Simulation summary

crystal	symmetry	case	theory	remark	surface formation energy [J m-2]
Nb3Ir4Zn	P4/mmm, #123	(110) face, 4.0 Å slab	DFT (PBEsol)	-	2.64
TaMo10	C2/m	(110) surface, 12.4 Å film	DFT (PBEsol)	-	3.43
ordered Mg0.5Zn1.5Rh	P2_1/m, #11	(010) face, 4.0 Å slab	r2SCAN meta-GGA	-	1.42
Pt3Au	Pmmm, #47	(110) face, 11.4 Å slab	SevenNet-0 (machine-learned potential)	-	1.25
CaVB4	P6/mmm, #191	(11-20) face, 6.1 Å slab	PET-MAD-S 1.6 (machine-learned potential)	-	2.23
Y2PdGa	Fm-3m	(110) surface, 7.4 Å film	HSE06 hybrid DFT	doubtful: it includes the strain energy of another functional's geometry	1.07
Fe3Al2Si	P6_3/mmc, #194	(10-10) face, 4.1 Å slab	HISS	doubtful: it includes the strain energy of another functional's geometry	1.52
RbIF	I4/mmm, #139	(001) face, 10.3 Å slab	r2SCAN+SOC	-	0.90